Calculated properties

[PBEsol ΔSCF on r2SCAN+rVV10 geometries] α-quartz SiO₂(0001) with a geminal silanol density of 9.7 nm⁻², N atom (in C4H12N, which has no bond to the surface; bonded to 2 H and 2 C; donating 2 H bonds to O) of reacted HNEt2 (turned into C4H12N (with H from the slab, with no bond to the surface)), adsorption density 0.70 nm⁻² (remark: not checked against measurements; other products may be lower): core-level N 1s binding-energy shift (relative to N bonded to H and 2 C in gaseous HNEt2) = 2.16 eV
[HSE06 ΔSCF on r2SCAN+rVV10 geometries] hydroxylated monoclinic HfO2(001), with 7.6 bridging OH per nm², N atom (in C12H29N3Ta; bonded to 2 C and Ta) of the adsorbed product of the step O-H* + Ta(NtBu)(NEt2)3 → O-Ta(NtBu)(NEt2)2* + HNEt2, coverage 0.95 per nm² (remark: not checked against measurements; the product may have lower forms): shift in N 1s binding energy relative to N bonded to 2 C and Ta in gaseous TBTDET = -0.27 eV